[GW (G0W0 from HSE06)] ordered In0.8Al0.2Sb (space group I-4, no. 82): theoretical minimum direct band gap = 0.802 eV
[r²SCAN0] ordered Mg0.5Cd0.5Te (space group R3m, no. 160): theoretical minimum direct band gap = 3.123 eV
[GW (G0W0 from HSE06)] Ga3AlP2Sb2 (space group Cmm2, no. 35): theoretical minimum direct band gap = 1.089 eV
[DFT-r2SCAN] NaIn3As2Te2 (space group P-4m2, no. 115): theoretical minimum direct band gap = 0.571 eV
[DFT-HSE06] RbKCaSnO4 (space group P2/m), -1.5% biaxial strain in the (001) plane: theoretical minimum direct band gap = 3.912 eV
[HSE12] Ta3NbCo4Ge4 (space group P-43m, no. 215), -0.5% uniaxial strain parallel to [110]: theoretical minimum direct band gap = 2.151 eV, strain-induced change in total energy = 0.362 meV per atom, stress along the uniaxial loading direction (positive for tension) = -1.561 GPa
[r²SCANh] Sr2HfZrO6 (space group Pm, no. 6): theoretical minimum direct band gap = 4.966 eV
[DFT-HSE06] SnPbSi2O8 (space group Cmmm, no. 65): theoretical minimum direct band gap = 2.727 eV
[DFT-HSE06] Ba2LuVO6 (space group Fm-3m, no. 225): theoretical minimum direct band gap = 2.939 eV
[DFT-HSE06] LiCa2AgBr6 (space group R3, no. 146), +4.5% uniaxial strain parallel to [1-100]: theoretical minimum direct band gap = 4.498 eV, strain-induced change in total energy = 3.828 meV per atom, stress along the uniaxial loading direction (positive for tension) = 0.909 GPa
[DFT (LDA)] ordered Cd0.75Zn0.25Te (space group Amm2, no. 38), +3% uniaxial strain parallel to [100]: theoretical minimum direct band gap = 0.424 eV
[DFT-HSE06] Ba2SrF6 (space group Immm, no. 71): theoretical minimum direct band gap = 8.773 eV
[TPSSh] In5AlP6 (space group P-4m2, no. 115): theoretical minimum direct band gap = 1.611 eV
[DFT-r2SCAN] Na2HgS2 (space group I4/mmm, no. 139): theoretical minimum direct band gap = 2.159 eV
[r²SCAN+SOC] ordered InAs0.75Sb0.25 (space group Pmm2, no. 25) (remark: doubtful: the gap is so narrow that the bands may be crossed or inverted): theoretical minimum direct band gap = 0.066 eV
[DFT-HSE06] ZnPbP2 (space group I-42d, no. 122), +2% equibiaxial strain in (001): theoretical minimum direct band gap = 0.412 eV, strain-induced change in total energy = 5.663 meV per atom, mean in-plane normal stress in the tension-positive convention = 2.037 GPa